L12 TiCo3 in Pm-3m, -1.2% biaxial strain in the (110) plane
functional: PBEsol+DMFT
largest long-lived d-shell local moment in the paramagnetic state: 0.370 Bohr magnetons
maximum short-time (τ = 0) d-shell moment: 1.616 Bohr magnetons
QP mass enhancement: 1.653

Pb2CdSSe2 in P-3m1
functional: r2SCAN+rVV10
volume: 25.8 Å^3/atom

In₅N₃P₂ in R3m, no. 160
functional: TM
remark: doubtful: it includes the strain energy of another functional's geometry
formation enthalpy: 0.09 eV/atom

ordered In₀.₅Al₀.₅Sb in R3m, no. 160, +1.6% [112̄0] uniaxial strain
functional: hybrid DFT (HSE06)
calculated minimum direct band gap: 0.952 eV
E(ε) − E(0): 1.841 meV atom⁻¹
stress along the uniaxial loading direction (positive for tension): 1.141 GPa

Fe₂Pd₃Zn in P4/mmm, no. 123
functional: WC
calculated band gap E_g: 0.00 eV

InBF₄ in I4̄2m, no. 121
functional: DFT-PBEsol
remark: without LO-TO splitting
highest phonon wavenumber at q = 0 (without LO–TO splitting): 1012 1/cm

NaLuRuH₆ in F4̄3m, no. 216
functional: SCAN
electron band mass: 0.67 m_0

LiSr₂AgO₄ in P4/mmm, no. 123
functional: AM05
remark: without LO-TO splitting
highest phonon wavenumber at q = 0 (without LO–TO splitting): 569 1/cm

ordered Sc₀.₅Ga₀.₅N in R3m, no. 160, at the lattice parameters of ScAlN₂
functional: DFT (r2SCAN)
lowest ω_opt(Γ) (< 0 if imaginary): 64.36 1/cm
one-third of the trace of the high-frequency dielectric tensor: 6.002
long-wavelength index of refraction (isotropic average): 2.450
extraordinary minus ordinary refractive index: -0.063

LiF in Fm3̄m, no. 225
functional: DFT-PBEsol
bulk elastic modulus: 75 GPa
experiment: bulk modulus = 67.1 GPa (rocksalt, 293 K)

BaAuAs in P6̄m2, no. 187
functional: DFT-PBEsol
formation enthalpy: -0.94 eV/atom

In2Al2NSb3 in P-4m2
functional: PET-OMAD-S (machine-learned potential)
c44: 31.74 GPa
Poisson's ratio from the Hill-averaged bulk and shear moduli: 0.313
Vickers hardness H_V from an empirical formula: 3.867 GPa
longitudinal sound velocity v_l (polycrystalline): 4.229 km s⁻¹
transverse sound velocity v_t of the polycrystalline aggregate: 2.206 km s⁻¹
θ_D^el: 247.6 K